First-principles data

crystal & space group & system & method & remark & local moment on the Ti atom (charge +2, in its PAW sphere) [μB] & local moment on the Ti atom (charge -1, in its PAW sphere) [μB] & local moment on the Ti atom (charge -2, in its PAW sphere) [μB] \\
\hline
zirconium(IV) silicate & I4$_1$/amd & Ti interstitial defect & DFT (r2SCAN) & the spin is unsure; a lower state may be missing & 1.29 & 0.65 & 1.05 \\